When an O vacancy defect (Vac(O)) in cassiterite (SnO2) (charge +1, spin 1/2, about C2v symmetry, nucleus: Sn with 6 O at 2.05 to 2.09 Å, 3.7 Å from the atom with the most spin, mean of 4 alike) is calculated with PBEsol on HSE06 geometries (remark: the isotropic part lacks core polarization), the Fermi contact term of the ¹¹⁹Sn hyperfine interaction is -359 MHz and the anisotropic part (A∥ − a)/2 of the ¹¹⁹Sn hyperfine interaction is -2.90 MHz.